Calculated properties

## SiO2 (amorphous, 4.1 surface OH per nm²), C atom (in C2H6NSn; bonded to 3 H and N; one of 2 alike) of the adsorbed product of the step O-H* + (O)2Sn(NMe2)2* → (O)3Sn(NMe2)* + HNMe2 (earlier: Sn(NMe2)4 binds at O-H and loses NMe2 as HNMe2, then the grafted group loses NMe2 as HNMe2 to another O-H), 0.69 nm⁻² coverage
PBEsol ΔSCF on r2SCAN+rVV10 geometries results
remark: not checked against measurements; one small patch, and a learned potential made the glass; the surface is metastable, as it has a lower form; the product may have lower forms
ΔE_B(C 1s) vs. gas-phase Sn[N(CH3)2]4 (C bonded to 3 H and N): 0.33 eV